Simulation summary

## Ti2Co3Ni3 in Pmmm
r²SCAN results
net magnetization: 0.33 μB per atom

## InZr$_{3}$C$_{2}$Sb in R3m
GGA-PBEsol results
net magnetization: 0.00 μB per atom

## AlBeMgAgTe$_{4}$ in P3m1
r2SCAN+rVV10 results
net magnetization: 0.00 μB per atom

## ZnCu$_{2}$Pt in P4/mmm
r2SCAN+rVV10 results
net magnetization: 0.00 μB per atom